According to DFT-r2SCAN, Ni3Au4Mo in I4/mmm, #139 (P = 6 GPa) has a computed Eg of 0.00 eV.